formula  space group  measured  theory  remark  result
Ca3LiSbO6  No. 167  -  DFT-r2SCAN  -  calculated density 4.16 g cm⁻³; formation energy with respect to competing phases -18 meV/atom; cohesion energy 5.15 eV atom⁻¹
AlO2CN  No. 59  -  r2SCAN+D4  -  lowest optical phonon frequency at Γ -72 cm⁻¹; maximum zone-center phonon frequency with LO-TO splitting 2278 cm⁻¹
AgKO2  No. 63  -  r2SCAN+rVV10  -  E_f -0.80 eV atom⁻¹
Sr2NbO4  P4/mmm  -  DFT-r2SCAN  -  E_f -3.03 eV atom⁻¹
PbSr4O5  No. 87  -  DFT-r2SCAN  -  average volume per atom 17.2 A^3/atom
ScSiH  No. 63  -  r2SCAN+rVV10, from the optical spectrum  -  ħω_p (Drude) 3.56 eV
Na4KSb4  No. 71  -  r2SCAN+rVV10  -  net magnetic moment μ 0.00 μB/atom
BeLi2Ge  No. 160  -  DFT-PBEsol  -  calculated density 2.89 g cm⁻³; electronic DOS g(E_F) 0.05 per eV per atom
CaLi2Na2P2  No. 166  -  DD-RSH-CAM  -  calculated DD-RSH-CAM minimum direct gap minus fundamental gap 0.14 eV
AlBS4  No. 12  -  DFT-r2SCAN  -  calculated density 2.75 g cm⁻³; formation energy with respect to competing phases 113 meV/atom; cohesion energy 4.23 eV atom⁻¹
Fe2O3  No. 14  Fe2O3 (haematite (α), R-3c): density 5.3 g/cm³  r2SCAN+U  -  calculated density 5.16 g cm⁻³; formation energy with respect to competing phases 53 meV/atom
CoNi2O4  No. 65  -  DFT-r2SCAN  -  calculated bandgap 0.00 eV
RuTcTiSb  No. 131  -  r2SCAN+rVV10  -  E_f -0.55 eV atom⁻¹
PdBiTe  No. 198  -  linear response in PBEsol  -  electron-phonon coupling parameter λ_el-ph 0.40
CuGeI3  No. 182  -  r2SCAN+rVV10  -  average volume per atom 30.5 A^3/atom
Ga2MgLi2  No. 141  -  DFT-PBE  -  net magnetic moment μ 0.00 μB/atom
witherite (BaCO3)  -  -  DFT-r2SCAN  -  electronic contribution to the dielectric constant 2.69; lowest optical phonon frequency at Γ 73 cm⁻¹; maximum zone-center phonon frequency with LO-TO splitting 1531 cm⁻¹
PtCaSi3  No. 107  -  r2SCAN, for the best-conducting or the mean polarisation  above a zero of ε1 at 2.34 eV that is too damped to count  E_pl of the lowest plasmon mode (best-conducting or average polarization) 16.84 eV
YLa  No. 166  -  DFT-PBEsol  -  E_f 0.00 eV atom⁻¹
Sr3Pd2O5  Immm  -  r2SCAN+rVV10  -  calculated bandgap 0.00 eV
Pd2ZrGe2  No. 139  -  DFT-r2SCAN  -  average volume per atom 17.0 A^3/atom
AuTe2Br  Cmcm  -  DFT-HSE06  -  calculated bandgap 0.55 eV
TiTcH3  P4/nmm  -  DFT-r2SCAN  -  highest zone-centre vibrational wavenumber excluding the longitudinal-optical (LO) shift 1385 cm⁻¹; lowest optical phonon frequency 102 cm⁻¹; ν(H) for oscillation in unison with its own images 1218 cm⁻¹
In2HgS4  No. 160  -  r2SCAN+rVV10  -  E_f -0.54 eV atom⁻¹